* 4H-SiC [P63mc], Mg on Si's site next to Mg on Si's site, 4H polytype, charge +1, spin 5/2, on the hexagonal site of Si and the quasi-cubic site of Si, about Cs symmetry, nucleus: Si with 4 C at 1.84 to 1.88 Å, 3.89 Å from the atom with the most spin, mean of 2 alike: HSE06 hybrid DFT (remark: the isotropic part lacks core polarization) smallest-magnitude principal value of the ²⁹Si hyperfine tensor 10.4 MHz, ²⁹Si principal hyperfine coupling constant (intermediate in magnitude) 10.7 MHz, largest-magnitude principal component of A(²⁹Si) 11.1 MHz
* diamond cubic Si, substitutional Te paired with substitutional Ge, charge +1, spin 1/2, about C3v symmetry, nucleus: Si with 4 Si at 2.35 to 2.36 Å, 10.06 Å from the atom with the most spin, mean of 3 alike: HSE06 hybrid DFT (remark: probably depends on the cell's size; sensitive to the k-mesh; the isotropic part lacks core polarization) smallest-magnitude principal value of the ²⁹Si hyperfine tensor -16.1 MHz, ²⁹Si principal hyperfine coupling constant (intermediate in magnitude) -16.2 MHz, largest-magnitude principal component of A(²⁹Si) -17.0 MHz